Computed values

[PBEsol ΔSCF on r2SCAN+rVV10 geometries] bare Co(0001) surface, surface Co atom (bonded to 9 Co, and to I of the adsorbate; 0.1 Å above the adsorbate-free surface's top heavy atom; one of 4 alike) beside intact adsorbed SiH2I2, adsorbed at an areal density of 1.19/nm² (remark: its lab check passed, but had no case like this; its calibration, in a metal, may not carry over; at best metastable, as a reacted form is lower; about the mean of a spin-split line): Co 2p3/2 core-level binding energy (CLBE, Fermi-level reference, aligned to one measured peak) = 778.16 eV